[PBEsol on r2SCAN geometries] Al_Ta in a-Ru₃₇Ta₃₇N₂₆, averaged over sites (remark: not checked against measurements; a learned potential made the glass; only 2 sites gave a value; sites were chosen for an easy hop of the host's atom): binding energy to a neighbouring Ta vacancy (positive if they attract) = 0.22 eV, barrier to hop into a neighbouring Ta vacancy = 0.62 eV, activation energy of the vacancy hop relative to Ta's own (barrier difference less binding) = -1.16 eV